Computed values

rock salt aluminum nitride, +1% biaxial strain in the (001) plane, other dimensions held by PBEsol -> strain energy E$_{s}$ 3.030 meV per atom, mean biaxial stress (tension positive) 5.814 GPa
CaLaNi$_{2}$Si$_{4}$ (Amm2), +2% biaxial strain in the (100) plane by SevenNet-l3i5 (machine-learned potential) -> strain energy E$_{s}$ 6.474 meV per atom, mean biaxial stress (tension positive) 2.844 GPa
Hg$_{2}$Zn$_{4}$S$_{5}$Se (R3m), +1% biaxial strain in the (0001) plane by Stillinger-Weber (force field) -> strain energy E$_{s}$ 1.762 meV per atom, mean biaxial stress (tension positive) 1.297 GPa
Ba$_{2}$LaNbO$_{6}$ (C2/m), +1% uniaxial strain along [010] by r²SCAN+D3(BJ) -> strain energy E$_{s}$ 0.715 meV per atom, uniaxial stress (tension positive) 1.425 GPa
VIr2Rh (P4/mmm), -1% biaxial strain in the (110) plane by PET-OMAD-S (machine-learned potential) -> strain energy E$_{s}$ 5.559 meV per atom, mean biaxial stress (tension positive) -6.715 GPa
Pd5SnSe2 (I4/mmm), +3% biaxial strain in the (001) plane, other dimensions held by r²SCAN+D3(BJ) (remark: doubtful) -> strain energy E$_{s}$ 14.17 meV per atom
ordered Si$_{0.5}$Ge$_{0.5}$ (Pmma), +3% biaxial strain in the (010) plane by Tersoff (force field) -> strain energy E$_{s}$ 21.44 meV per atom, mean biaxial stress (tension positive) 5.123 GPa
Na3LiSr2O4 (Cm), -2% biaxial strain in the (100) plane by PBEsol -> strain energy E$_{s}$ 4.930 meV per atom, mean biaxial stress (tension positive) -2.803 GPa
Al$_{2}$NP (Pmc2$_{1}$), -1.5% uniaxial strain along [010] by SevenNet-l3i5+D3(BJ) (machine-learned potential) -> strain energy E$_{s}$ 1.016 meV per atom, uniaxial stress (tension positive) -1.551 GPa
monoclinic gallium(II) telluride, +4.5% uniaxial strain along [010], other dimensions held by r²SCAN+D3(BJ) -> strain energy E$_{s}$ 13.84 meV per atom, uniaxial stress (tension positive) 3.062 GPa
WMo3Te8 (Imm2), +3% biaxial strain in the (010) plane, other dimensions held by rVV10 -> strain energy E$_{s}$ 20.35 meV per atom, mean biaxial stress (tension positive) 3.842 GPa
Rb$_{2}$PdH$_{6}$ (Fm-3m), -0.8% uniaxial strain along [110] by PBEsol -> strain energy E$_{s}$ 0.064 meV per atom, uniaxial stress (tension positive) -0.153 GPa
ordered Cd$_{0.25}$Zn$_{0.5}$Hg$_{0.25}$Se$_{0.25}$Te$_{0.75}$ (Cm), -1% biaxial strain in the (001) plane by r²SCAN -> strain energy E$_{s}$ 1.010 meV per atom, mean biaxial stress (tension positive) -0.540 GPa
ordered Ge$_{0.75}$Si$_{0.25}$ (P3m1), -2% biaxial strain in the (0001) plane by PET-OMat-S (machine-learned potential) -> strain energy E$_{s}$ 9.798 meV per atom, mean biaxial stress (tension positive) -3.544 GPa
B1 cadmium(II) sulfide, +1% biaxial strain in the (001) plane by SCAN+rVV10 -> strain energy E$_{s}$ 1.390 meV per atom, mean biaxial stress (tension positive) 1.611 GPa
Rb$_{3}$Al$_{2}$GaBi$_{3}$H$_{3}$ (R3), +3% uniaxial strain along [1-100] by SevenNet-0+D3(BJ) (machine-learned potential) -> strain energy E$_{s}$ 1.828 meV per atom, uniaxial stress (tension positive) 0.707 GPa